{"formula": "tetragonal RbCd₂AsS", "sg": "I4̄m2", "xc": "PBE", "frequency of the lowest Γ-point optical mode (negative values denote imaginary frequencies) [cm⁻¹]": 21.71}
{"formula": "HfRuTiN3", "sg": "Imm2", "xc": "SevenNet-0 (machine-learned potential)", "frequency of the lowest Γ-point optical mode (negative values denote imaginary frequencies) [cm⁻¹]": 72.57}
{"formula": "monoclinic Al₄Ga₄P₅As₃", "sg": "Cm", "xc": "GFN1-xTB (tight binding)", "frequency of the lowest Γ-point optical mode (negative values denote imaginary frequencies) [cm⁻¹]": 54.02}
{"formula": "tetragonal In₂PAs", "sg": "P4̄m2", "case": "+4.5% uniaxial strain along [001]", "xc": "LDA", "frequency of the lowest Γ-point optical mode (negative values denote imaginary frequencies) [cm⁻¹]": 57.78}
{"formula": "tetragonal zirconium silicon sulfide (ZrSiS)", "sg": "P4/nmm", "case": "+1% biaxial strain in the (001) plane", "xc": "PBE", "frequency of the lowest Γ-point optical mode (negative values denote imaginary frequencies) [cm⁻¹]": 127.3}
{"formula": "marcasite-type FeP2", "sg": "Pnnm", "xc": "PBEsol", "frequency of the lowest Γ-point optical mode (negative values denote imaginary frequencies) [cm⁻¹]": 209.6}
{"formula": "Nb7CrN8", "sg": "P-3m1", "xc": "SevenNet-l3i5 (machine-learned potential)", "frequency of the lowest Γ-point optical mode (negative values denote imaginary frequencies) [cm⁻¹]": -230.6}
{"formula": "trigonal lanthanum lutetium oxide (LaLuO₃)", "sg": "P3m1", "case": "-0.8% biaxial strain in the (0001) plane", "xc": "SevenNet-0 (machine-learned potential)", "frequency of the lowest Γ-point optical mode (negative values denote imaginary frequencies) [cm⁻¹]": 89.47}